vdW-DF2 predicts that ScPS4 in P-1 has a formation energy per atom of -1.06 eV per atom.
rev-vdW-DF2 predicts that cubic CuTeSe (110) in P2<sub>1</sub>3, #198 (8.9-Å-thick slab) has a mean density of states in a window of roughly ±0.2 eV centred on E<sub>F</sub> of 0.520 states/eV per atom.